DFT results

Task: estimate the r2SCAN-D4//ωB97X-D3(BJ) result for the gas-phase ion-pair formation e⁻ + TiCl3(OtBu) → TiCl2(OtBu)⁺ + Cl⁻ + e⁻ (remark: not checked against measurements).
Answer: minimum energy thermochemically required for the reaction at 0 K 8.32 eV

Task: estimate the r²SCAN result for the bcc Mo(110) / about 15 Å of melt-quenched TaN / bcc Mo(110) junction (mean of 3 small samples, listed from the bottom up, close-packed rows parallel) (remark: this method missed its lab check; a learned potential made the glass; it has moments that may be an artifact).
Answer: rigid work of separation at the weakest rigid cut 4.99 J m-2 and work of separation with relaxation, at the weakest rigid cut 3.19 J m-2